First-principles data

[HSE] orthorhombic ZnK2Se2 in Ibam (remark: without LO-TO splitting): highest-frequency Γ mode without LO–TO splitting = 221 cm⁻¹
[r²SCAN+rVV10] trigonal PbClI in P3m1, with the lattice vectors of CaClI (remark: without LO-TO splitting): highest-frequency Γ mode without LO–TO splitting = 173 cm⁻¹